compound & space group & case & experiment & theory & result \\
\hline
monoclinic HfGdF$_{7}$ & P2$_{1}$, #4 & - & - & DFT-r2SCAN & calculated electronic band gap 6.51 eV \\
monoclinic NiP$_{2}$ & - & - & band gap 0.5 eV (monoclinic, polycrystal, thermal gap extrapolated to 0 K, resistivity vs temperature) & DFT-r2SCAN & calculated direct band gap 0.54 eV \\
SrB2O4 & C2/c & - & - & DFT-HSE06 & calculated direct band gap 6.92 eV \\
Bi2Ni5O12 & C2/m & temperature: 300 & - & PET-OMat, anharmonic (SCPH), static frequency at 300 K (on a structure that the potential relaxed and DFT didn't) & static frequency of the lowest-lying zone-centre optic mode at 300 K by SCPH with a machine-learning interatomic potential 73 cm⁻¹ \\